Calculated properties

[RPBE ΔSCF on r2SCAN+rVV10 geometries] clean (010) face of orthorhombic NiSi (Pnma, shortest axis b), C atom (in C2H6N; bonded to 3 H and N; one of 2 alike) of reacted Sn(NMe2)4 (split into C6H18N3Sn (on Ni and Si) and C2H6N (on Si)), adsorption density 0.44 nm⁻² (remark: not checked against measurements; the thin slab distorts; the surface is metastable, as it has a lower form; other products may be lower): C 1s BE shift vs. C bonded to 3 H and N in Sn(NMe2)4(g) (WF of adsorbate-free surface added) = -1.02 eV
[LC-ωPBE-D3(BJ)/SMD//B3LYP-D4] the aqueous oxidation of the Ge-Si bond of GeH(OH)2-SiH3 (a cluster model of SiGe) by H2O2 with HCl, 3 further explicit waters, etchant at 1 mol/L, its parts already together, multistep oxidation (remark: this method missed its lab check; in ωB97M-V/SMD it lies below a neighboring minimum, so is no barrier from that side): Gibbs energy change at 25 °C on going from the separated reactants to transition state 1 (Si-O formation accompanied by 2 H transfers) = 55.8 kJ/mol